Compound & Case & Method & d_min(Ga–O_carboxyl) [angstrom] & Longest Ga–O(carboxyl) bond length [angstrom] & Length of the bond between Ga and the amine N of the ligand [angstrom] & Shortest bond distance between gallium and an aqua ligand [angstrom] & Longest Ga–OH2 bond length [angstrom] \\
\hline
aqueous [Ga(C6H6NO6)(H2O)2] & octahedral, singlet, ligand bound by 1 amine N and 3 carboxyl O; ligand, in any protonation state: nitrilotriacetate & B3LYP-D4/C-PCM with no outer waters & 1.950 & 1.962 & 2.116 & 2.000 & 2.073 \\